We ran DFT-LDA on tetragonal Bi2MnAlO6 in P4/mmm and found that its spin polarisation near the Fermi level is -59.05 %.

When tetragonal Lu2MnAlO6 in P4/mmm is calculated with DFT-LDA, the spin polarisation near the Fermi level is -83.89 %.

We ran DFT-LDA on MoSn2S6 in C2/m (remark: doubtful: the run may have ended in a false, metastable or unconverged electronic or spin state) and found that its spin polarisation near the Fermi level is 11.35 %.

When H2CoO2 in P-3m1 (-1.5% biaxial strain in the (0001) plane) is calculated with DFT-LDA, the spin polarisation near the Fermi level is -99.94 % and the largest spin moment on one atom is 2.551 μB.

We ran LDA (VWN) on ReWS3Se in P3m1 (remark: doubtful) and found that its spin polarisation near the Fermi level is -10.00 %.

We ran SCAN on tetragonal MnAuAl4 in I422 (remark: doubtful) and found that its spin polarisation near the Fermi level is 12.39 %.

When hexagonal YVSe4 in P-6m2 is calculated with PBE+D3(BJ), the spin polarisation near the Fermi level is 4.98 % and the largest spin moment on one atom is 0.994 μB.

We ran DFT-LDA on orthorhombic Fe2CoPd3Ni2 in Pmmm (+3% (100) biaxial strain) and found that its spin polarisation near the Fermi level is -55.07 %, its largest spin moment on one atom is 2.888 μB, its energy relative to the unstrained cell is 15.92 meV/atom and its mean in-plane stress, positive in tension is 6.509 GPa.